Computed values

Within PET-OMat-S (machine-learned potential), Ni1 Rh1 Ru4 (11-20) [P3m1, #156] (d_slab = 8.0 Å) is found to have a specific surface energy of 2.87 J/m^2.

Au8 Pt1 (001) [I4/mmm, #139] (d_slab = 4.1 Å) was studied in r2SCAN, where its specific surface energy equals 1.21 J/m^2.

The (001) surface of La2Rh2Zn [C2/c] (3.8 Å film) was studied in PBEsol, where its specific surface energy equals 1.29 J/m^2.

Within HSE06, ordered ZrNi2In0.5Ga0.5 (10-10) [P-3m1, #164] (d_slab = 3.6 Å) (remark: doubtful: it includes the strain energy of another functional's geometry) is found to have a specific surface energy of 2.30 J/m^2.

Within LDA, the (0001) surface of Ca4Ag2Ga [R-3m] (8.3 Å film) (remark: doubtful: it includes the strain energy of another functional's geometry) is found to have a specific surface energy of 0.68 J/m^2.

The (001) surface of GdVO4 [I41/a] (5.6 Å film) was studied in MACE-MPA-0 (machine-learned potential), where its specific surface energy equals 0.66 J/m^2.

Within PBEsol, Br2 Cl4 Rb2 Ru1 (100) [I4/mmm, #139] (d_slab = 3.6 Å) is found to have a specific surface energy of 0.13 J/m^2.

Br3 Cd1 Tl1 (001) [Pnma, #62] (d_slab = 7.6 Å) was studied in HISS (remark: doubtful: it includes the strain energy of another functional's geometry), where its specific surface energy equals 0.08 J/m^2.

Within r2SCAN, Ag2 S6 Se1 V3 (10-10) [P-62m, #189] (d_slab = 4.7 Å) is found to have a specific surface energy of 1.02 J/m^2.

Ge1 O8 Sn2 Zn2 (100) [C2/m, #12] (d_slab = 15.6 Å) was studied in r2SCAN (remark: doubtful: it includes the strain energy of another functional's geometry), where its specific surface energy equals 0.36 J/m^2.

The (100) surface of ScZrSi [P4/nmm] (8.0 Å film) was studied in HSE06 (remark: doubtful: it includes the strain energy of another functional's geometry), where its specific surface energy equals 1.65 J/m^2.

Within r2SCAN, Co2 Sc5 (001) [C2/c, #15] (d_slab = 9.5 Å) is found to have a specific surface energy of 1.46 J/m^2.

Within HISS+SOC, Se1 Te2 Zn3 (010) [Cc, #9] (d_slab = 6.3 Å) (remark: doubtful: it includes the strain energy of another functional's geometry) is found to have a specific surface energy of 0.37 J/m^2.

Hf1 In1 N1 Ti1 (11-20) [P-3m1, #164] (d_slab = 7.9 Å) was studied in PBEsol, where its specific surface energy equals 1.98 J/m^2.

Al1 As1 Ge1 Sr2 (010) [P21/m, #11] (d_slab = 12.8 Å) was studied in HISS (remark: doubtful: it includes the strain energy of another functional's geometry), where its specific surface energy equals 0.84 J/m^2.

Co1 Ge2 Zr3 (001) [Pnma, #62] (d_slab = 5.2 Å) was studied in HSE12 (remark: doubtful: it includes the strain energy of another functional's geometry), where its specific surface energy equals 1.86 J/m^2.

Within HSE12, the (010) surface of BaZnO2 [Pna21] (3.7 Å film) (remark: doubtful: it includes the strain energy of another functional's geometry) is found to have a specific surface energy of 0.42 J/m^2.

Within r2SCAN+SOC, B1 Ga4 P5 (11-20) [R3m, #160] (d_slab = 7.4 Å) (remark: doubtful: it includes the strain energy of another functional's geometry) is found to have a specific surface energy of 0.75 J/m^2.

Ba1 Sr4 Zn1 (101) [P4/mmm, #123] (d_slab = 11.6 Å) was studied in HISS (remark: doubtful: it includes the strain energy of another functional's geometry), where its specific surface energy equals 0.45 J/m^2.

Ba1 Br1 H1 O1 (010) [Pnma, #62] (d_slab = 8.6 Å) was studied in LDA (remark: doubtful: it includes the strain energy of another functional's geometry), where its specific surface energy equals 0.34 J/m^2.

Ag4 Au4 Pd1 (001) [I4/mmm, #139] (d_slab = 4.0 Å) was studied in PBEsol, where its specific surface energy equals 1.32 J/m^2.

Within HSE06, Ag1 Co2 Cu1 (100) [I4/mmm, #139] (d_slab = 3.6 Å) (remark: doubtful: it includes the strain energy of another functional's geometry) is found to have a specific surface energy of 1.30 J/m^2.

Within HSE06, Fe3 Ni1 Pt2 (100) [C2/m, #12] (d_slab = 6.4 Å) (remark: doubtful: it includes the strain energy of another functional's geometry) is found to have a specific surface energy of 1.33 J/m^2.

Within r2SCAN, Au2 Ni1 Sn4 (110) [C2/m, #12] (d_slab = 7.7 Å) is found to have a specific surface energy of 0.77 J/m^2.

Within optB88-vdW, As1 Ba1 Ge1 (11-20) [P-6m2, #187] (d_slab = 9.2 Å) (remark: doubtful: it includes the strain energy of another functional's geometry) is found to have a specific surface energy of 0.49 J/m^2.

MnP-type PdSn (110) (d_slab = 9.9 Å) was studied in MS-PBEl (remark: doubtful: it includes the strain energy of another functional's geometry), where its specific surface energy equals 1.16 J/m^2.

Within PBEsol, Al8 W3 (100) [C2/m, #12] (d_slab = 13.4 Å) is found to have a specific surface energy of 2.49 J/m^2.

ordered Mg0.5Zn0.5S (010) [Pmc21, #26] (d_slab = 6.8 Å) was studied in sX-LDA (remark: doubtful: it includes the strain energy of another functional's geometry), where its specific surface energy equals 0.64 J/m^2.

Ag1 Hf3 Mn2 (110) [P4/mmm, #123] (d_slab = 4.4 Å) was studied in WC (remark: doubtful: it includes the strain energy of another functional's geometry), where its specific surface energy equals 2.13 J/m^2.

Fe1 V11 (001) [Immm, #71] (d_slab = 6.2 Å) was studied in HSE06 (remark: doubtful: it includes the strain energy of another functional's geometry), where its specific surface energy equals 2.94 J/m^2.

Within PBEsol, I3 In1 Sn1 (110) [C2/m, #12] (d_slab = 4.3 Å) is found to have a specific surface energy of 0.13 J/m^2.

Within r2SCAN+rVV10, Al2 Ti1 (100) [Pmmn, #59] (d_slab = 7.7 Å) (remark: doubtful: it includes the strain energy of another functional's geometry) is found to have a specific surface energy of 1.70 J/m^2.